Computed values

* CdBeSe2 (I-42d), temperature: 300: DFT-r2SCAN lattice thermal conductivity along the most conductive direction at 300 K (BTE, r2SCAN) 7.67 W/m-K, lattice contribution to the thermal conductivity at 300 K (directional average, single isotope per element, r2SCAN + BTE) 7.41 W/m-K, τ_4ph⁻¹/τ_tot⁻¹ for heat-carrying modes (r2SCAN-BTE, T = 300 K) 10.3 %, Λ at κ_cum/κL = 0.5 (r2SCAN phonon BTE, 300 K) 162.5 nm, κ_lat along the a axis at 300 K from the phonon Boltzmann equation in r2SCAN 7.67 W/m-K, phonon thermal conductivity along b at 300 K from r²SCAN Boltzmann transport calculations 7.67 W/m-K
* D019 ZrNi3 (P63/mmc): DFT-r2SCAN net spin moment 0.0 μ_B/atom
* 2H-PbI₂: r²SCAN+rVV10 ρ 6.03 g/cc, formation energy with respect to competing phases -732 meV per atom, atomisation energy per atom 2.74 eV/atom [experiment: density = 6.207 g/cm³ (specific gravity), cohesive energy = 1.97 eV per atom]
* monoclinic copper gallium sulfide (Cu₂GaS₃) (Cc, monoclinic): DFT-HSE06 volume 19 Å3/atom